{"compound": "Na2ZnTiSe4", "space_group": "I-42m", "method": "r2SCAN+rVV10", "area-averaged γ of the equilibrium crystal shape (ECS) [J m⁻²]": 0.35, "proportion of the equilibrium particle surface occupied by the dominant facet type [%]": 38, "flatness of the equilibrium crystal shape": 1, "elongation ratio of the Wulff shape": 2.09, "sphericity of the Wulff shape": 0.88, "energy of formation for a particle 5 nanometres in size [eV/atom]": -1.071}
{"compound": "Sn8In3Rh9Rb3", "space_group": "P-6m2", "method": "r2SCAN+rVV10", "area-averaged γ of the equilibrium crystal shape (ECS) [J m⁻²]": 0.27, "proportion of the equilibrium particle surface occupied by the dominant facet type [%]": 81, "elongation ratio of the Wulff shape": 1}
{"compound": "Zr9In3N10", "space_group": "P-3m1", "method": "r²SCAN", "area-averaged γ of the equilibrium crystal shape (ECS) [J m⁻²]": 0.66, "proportion of the equilibrium particle surface occupied by the dominant facet type [%]": 74, "flatness of the equilibrium crystal shape": 5.33, "elongation ratio of the Wulff shape": 1, "sphericity of the Wulff shape": 0.58, "energy of formation for a particle 5 nanometres in size [eV/atom]": -1.482}
{"compound": "Zn2Tl3KB4O10", "space_group": "P-1", "method": "r²SCAN", "area-averaged γ of the equilibrium crystal shape (ECS) [J m⁻²]": 0.16, "proportion of the equilibrium particle surface occupied by the dominant facet type [%]": 71, "flatness of the equilibrium crystal shape": 3.79, "elongation ratio of the Wulff shape": 1.88, "energy of formation for a particle 5 nanometres in size [eV/atom]": -1.938}
{"compound": "Ti8O15", "space_group": "C2/m", "method": "r²SCAN", "area-averaged γ of the equilibrium crystal shape (ECS) [J m⁻²]": 0.94, "proportion of the equilibrium particle surface occupied by the dominant facet type [%]": 32, "flatness of the equilibrium crystal shape": 1.11, "elongation ratio of the Wulff shape": 1.21, "sphericity of the Wulff shape": 0.87, "energy of formation for a particle 5 nanometres in size [eV/atom]": -3.163}
{"compound": "SrCo4Si2", "space_group": "P4/nmm", "method": "r²SCAN", "area-averaged γ of the equilibrium crystal shape (ECS) [J m⁻²]": 0.66, "proportion of the equilibrium particle surface occupied by the dominant facet type [%]": 71, "flatness of the equilibrium crystal shape": 4.76, "elongation ratio of the Wulff shape": 1, "sphericity of the Wulff shape": 0.63, "energy of formation for a particle 5 nanometres in size [eV/atom]": -0.195}
{"compound": "K2B3N4H", "space_group": "P2_1/c", "method": "r²SCAN", "area-averaged γ of the equilibrium crystal shape (ECS) [J m⁻²]": 0.52, "proportion of the equilibrium particle surface occupied by the dominant facet type [%]": 39, "flatness of the equilibrium crystal shape": 1.51, "elongation ratio of the Wulff shape": 2.31, "sphericity of the Wulff shape": 0.76, "energy of formation for a particle 5 nanometres in size [eV/atom]": -0.886}
{"compound": "MoB2O6", "space_group": "P2/c", "method": "r²SCAN", "area-averaged γ of the equilibrium crystal shape (ECS) [J m⁻²]": 0.31, "proportion of the equilibrium particle surface occupied by the dominant facet type [%]": 57, "flatness of the equilibrium crystal shape": 2.42, "elongation ratio of the Wulff shape": 1.76, "sphericity of the Wulff shape": 0.69, "energy of formation for a particle 5 nanometres in size [eV/atom]": -2.245}
{"compound": "Al4NiCs2Si2", "space_group": "I4/mmm", "method": "r2SCAN+rVV10", "area-averaged γ of the equilibrium crystal shape (ECS) [J m⁻²]": 0.25, "proportion of the equilibrium particle surface occupied by the dominant facet type [%]": 77, "flatness of the equilibrium crystal shape": 5.94, "elongation ratio of the Wulff shape": 1, "sphericity of the Wulff shape": 0.56, "energy of formation for a particle 5 nanometres in size [eV/atom]": -0.161}
{"compound": "ULi4O5", "space_group": "I4/m", "system": "face: (0 0 1)", "method": "r²SCAN", "area-averaged γ of the equilibrium crystal shape (ECS) [J m⁻²]": 0.63, "proportion of the equilibrium particle surface occupied by the dominant facet type [%]": 66, "flatness of the equilibrium crystal shape": 1, "elongation ratio of the Wulff shape": 1.12, "sphericity of the Wulff shape": 0.83, "energy of formation for a particle 5 nanometres in size [eV/atom]": -2.655}
{"compound": "Ni3CuTe8", "space_group": "P-3m1", "method": "r2SCAN+rVV10", "area-averaged γ of the equilibrium crystal shape (ECS) [J m⁻²]": 0.44, "proportion of the equilibrium particle surface occupied by the dominant facet type [%]": 32, "flatness of the equilibrium crystal shape": 1.63, "elongation ratio of the Wulff shape": 1, "sphericity of the Wulff shape": 0.89, "energy of formation for a particle 5 nanometres in size [eV/atom]": -0.096}
{"compound": "HgK2Se2", "space_group": "C2/m", "method": "r2SCAN+rVV10", "area-averaged γ of the equilibrium crystal shape (ECS) [J m⁻²]": 0.25, "proportion of the equilibrium particle surface occupied by the dominant facet type [%]": 33, "flatness of the equilibrium crystal shape": 1.19, "elongation ratio of the Wulff shape": 1.06, "sphericity of the Wulff shape": 0.88, "energy of formation for a particle 5 nanometres in size [eV/atom]": -0.906}
{"compound": "TaZrSi2PS", "space_group": "P4/nmm", "method": "r²SCAN", "area-averaged γ of the equilibrium crystal shape (ECS) [J m⁻²]": 0.62, "proportion of the equilibrium particle surface occupied by the dominant facet type [%]": 73, "flatness of the equilibrium crystal shape": 5.59, "elongation ratio of the Wulff shape": 1, "sphericity of the Wulff shape": 0.59, "energy of formation for a particle 5 nanometres in size [eV/atom]": -0.867}
{"compound": "AlO(OH)", "space_group": "Pnma", "method": "r²SCAN", "area-averaged γ of the equilibrium crystal shape (ECS) [J m⁻²]": 0.79, "proportion of the equilibrium particle surface occupied by the dominant facet type [%]": 73, "flatness of the equilibrium crystal shape": 1.03, "elongation ratio of the Wulff shape": 2.42, "sphericity of the Wulff shape": 0.80, "energy of formation for a particle 5 nanometres in size [eV/atom]": -2.405, "experiment": "AlO(OH) (boehmite, Cmcm): mean surface energy = 0.5 J/m² (surface enthalpy)"}
{"compound": "Al4GaS8", "space_group": "F-43m", "method": "r2SCAN+rVV10", "area-averaged γ of the equilibrium crystal shape (ECS) [J m⁻²]": 0.33, "flatness of the equilibrium crystal shape": 1, "elongation ratio of the Wulff shape": 1, "energy of formation for a particle 5 nanometres in size [eV/atom]": -1.003}
{"compound": "BiGd3O6", "space_group": "P-3m1", "method": "r²SCAN", "area-averaged γ of the equilibrium crystal shape (ECS) [J m⁻²]": 0.56, "proportion of the equilibrium particle surface occupied by the dominant facet type [%]": 59, "flatness of the equilibrium crystal shape": 2.83, "elongation ratio of the Wulff shape": 1, "energy of formation for a particle 5 nanometres in size [eV/atom]": -2.974}
{"compound": "RuLiO3", "space_group": "C2/m", "method": "r²SCAN", "area-averaged γ of the equilibrium crystal shape (ECS) [J m⁻²]": 0.58, "proportion of the equilibrium particle surface occupied by the dominant facet type [%]": 60, "flatness of the equilibrium crystal shape": 3.35, "elongation ratio of the Wulff shape": 1.12, "sphericity of the Wulff shape": 0.71}
{"compound": "beta-PbO2", "space_group": "P4_2/mnm", "method": "r²SCAN", "area-averaged γ of the equilibrium crystal shape (ECS) [J m⁻²]": 0.92, "proportion of the equilibrium particle surface occupied by the dominant facet type [%]": 40, "flatness of the equilibrium crystal shape": 1, "elongation ratio of the Wulff shape": 1.16, "sphericity of the Wulff shape": 0.93, "energy of formation for a particle 5 nanometres in size [eV/atom]": -0.860}
{"compound": "MgSb8", "space_group": "R-3", "method": "r2SCAN+rVV10", "remark": "with most of the surface rearranged", "area-averaged γ of the equilibrium crystal shape (ECS) [J m⁻²]": 0.43, "proportion of the equilibrium particle surface occupied by the dominant facet type [%]": 52, "flatness of the equilibrium crystal shape": 1, "elongation ratio of the Wulff shape": 1.01, "sphericity of the Wulff shape": 0.93, "energy of formation for a particle 5 nanometres in size [eV/atom]": 0.107}
{"compound": "InY7N7", "space_group": "P4/mmm", "method": "GGA-PBEsol", "area-averaged γ of the equilibrium crystal shape (ECS) [J m⁻²]": 0.71, "proportion of the equilibrium particle surface occupied by the dominant facet type [%]": 56, "flatness of the equilibrium crystal shape": 2.72, "elongation ratio of the Wulff shape": 1, "sphericity of the Wulff shape": 0.73, "energy of formation for a particle 5 nanometres in size [eV/atom]": -1.553}
{"compound": "ScY4N4F2", "space_group": "P-3m1", "method": "r2SCAN+rVV10", "area-averaged γ of the equilibrium crystal shape (ECS) [J m⁻²]": 0.65, "proportion of the equilibrium particle surface occupied by the dominant facet type [%]": 64, "flatness of the equilibrium crystal shape": 4.12, "elongation ratio of the Wulff shape": 1, "sphericity of the Wulff shape": 0.64, "energy of formation for a particle 5 nanometres in size [eV/atom]": -2.476}
{"compound": "Hf4Ge5Se5", "space_group": "I4/mmm", "method": "r2SCAN+rVV10", "area-averaged γ of the equilibrium crystal shape (ECS) [J m⁻²]": 0.70, "proportion of the equilibrium particle surface occupied by the dominant facet type [%]": 55, "flatness of the equilibrium crystal shape": 2.8, "elongation ratio of the Wulff shape": 1, "sphericity of the Wulff shape": 0.78, "energy of formation for a particle 5 nanometres in size [eV/atom]": -0.779}
{"compound": "V2O5", "space_group": "P-4m2", "method": "r²SCAN", "area-averaged γ of the equilibrium crystal shape (ECS) [J m⁻²]": 0.39, "proportion of the equilibrium particle surface occupied by the dominant facet type [%]": 62, "elongation ratio of the Wulff shape": 1}
{"compound": "WNiTe4", "space_group": "P2_1/m", "method": "r2SCAN+rVV10", "area-averaged γ of the equilibrium crystal shape (ECS) [J m⁻²]": 0.35, "proportion of the equilibrium particle surface occupied by the dominant facet type [%]": 58, "flatness of the equilibrium crystal shape": 3.21, "elongation ratio of the Wulff shape": 1, "sphericity of the Wulff shape": 0.74, "energy of formation for a particle 5 nanometres in size [eV/atom]": -0.033}